When a palladium-on-silver substitution in Ag₂F₈GaNi (Cmmm, No. 65) (1-in-4 replacement) is calculated with PBEsol+DMFT, the largest lasting magnetic moment of any d shell in the paramagnetic regime is 1.929 Bohr magnetons and the highest instantaneous on-site magnetic moment of the d electrons is 1.947 Bohr magnetons. We ran PBEsol+DMFT on a free-standing 2D crystal of CF₂Ti₂ MXene (1L) and found that its largest lasting magnetic moment of any d shell in the paramagnetic regime is 0.120 Bohr magnetons, its highest instantaneous on-site magnetic moment of the d electrons is 1.474 Bohr magnetons and its mass enhancement m*/m is 1.201. When Ni₆Pd (R-3m, No. 166) is calculated with PBEsol+DMFT, the largest lasting magnetic moment of any d shell in the paramagnetic regime is 0.422 Bohr magnetons, the highest instantaneous on-site magnetic moment of the d electrons is 1.046 Bohr magnetons and the mass enhancement m*/m is 2.429. When AgCl₆CsRu (P312, No. 149) is calculated with PBEsol+DMFT, the largest lasting magnetic moment of any d shell in the paramagnetic regime is 1.723 Bohr magnetons and the highest instantaneous on-site magnetic moment of the d electrons is 2.104 Bohr magnetons. When Ta substituting for V in VFe4Au (F-43m) (1 in 4) is calculated with PBEsol+DMFT, the largest lasting magnetic moment of any d shell in the paramagnetic regime is 1.236 Bohr magnetons and the highest instantaneous on-site magnetic moment of the d electrons is 2.102 Bohr magnetons. When a ruthenium-on-platinum substitution in GaNiPtRh (F-43m, No. 216) (1-in-8 replacement) is calculated with PBEsol+DMFT, the largest lasting magnetic moment of any d shell in the paramagnetic regime is 0.608 Bohr magnetons and the highest instantaneous on-site magnetic moment of the d electrons is 1.529 Bohr magnetons. When Fe substituting for Ni in Ni2SiO4 (Fd-3m) (1 in 8) is calculated with PBEsol+DMFT, the largest lasting magnetic moment of any d shell in the paramagnetic regime is 3.825 Bohr magnetons and the highest instantaneous on-site magnetic moment of the d electrons is 3.847 Bohr magnetons. We ran PBEsol+DMFT on a neutral Ge-on-Fe antisite in CaMnFeGe2 (I-4m2) (25-atom cell) and found that its largest lasting magnetic moment of any d shell in the paramagnetic regime is 3.022 Bohr magnetons and its highest instantaneous on-site magnetic moment of the d electrons is 3.295 Bohr magnetons. When BiCu₂La₃O₈ (P4mm, No. 99) is calculated with PBEsol+DMFT, the largest lasting magnetic moment of any d shell in the paramagnetic regime is 0.368 Bohr magnetons and the highest instantaneous on-site magnetic moment of the d electrons is 0.911 Bohr magnetons. When a (11-20) slab of Co₃CuRu (R3m, No. 160) (5.1 Å thick film) is calculated with PBEsol+DMFT, the largest lasting magnetic moment of any d shell in the paramagnetic regime is 1.279 Bohr magnetons, the highest instantaneous on-site magnetic moment of the d electrons is 1.757 Bohr magnetons and the mass enhancement m*/m is 2.689. When Br₅Li₂Mn (Cm, No. 8) is calculated with PBEsol+DMFT, the largest lasting magnetic moment of any d shell in the paramagnetic regime is 4.183 Bohr magnetons and the highest instantaneous on-site magnetic moment of the d electrons is 4.271 Bohr magnetons. When BaCoSe2O8 (R-3) is calculated with PBEsol+DMFT, the largest lasting magnetic moment of any d shell in the paramagnetic regime is 2.863 Bohr magnetons and the highest instantaneous on-site magnetic moment of the d electrons is 2.890 Bohr magnetons. We ran PBEsol+DMFT on IrSrTi (P4/nmm, No. 129) and found that its largest lasting magnetic moment of any d shell in the paramagnetic regime is 0.170 Bohr magnetons, its highest instantaneous on-site magnetic moment of the d electrons is 1.597 Bohr magnetons and its mass enhancement m*/m is 1.107. When a nickel-on-manganese substitution in Al₈CaMn₄ (I4/mmm, No. 139) (25% Ni doping) is calculated with PBEsol+DMFT, the largest lasting magnetic moment of any d shell in the paramagnetic regime is 2.476 Bohr magnetons and the highest instantaneous on-site magnetic moment of the d electrons is 2.879 Bohr magnetons. We ran PBEsol+DMFT on a (001) slab of Co₄Fe₃ (roughly 10 Å in thickness, a {100} face of the cubic parent, outermost cobalt substituted with palladium) and found that its largest lasting magnetic moment of any d shell in the paramagnetic regime is 2.661 Bohr magnetons and its highest instantaneous on-site magnetic moment of the d electrons is 2.852 Bohr magnetons. We ran PBEsol+DMFT on Ag₂S₆SbV₃ (P31m, No. 157) and found that its largest lasting magnetic moment of any d shell in the paramagnetic regime is 0.257 Bohr magnetons and its highest instantaneous on-site magnetic moment of the d electrons is 1.820 Bohr magnetons.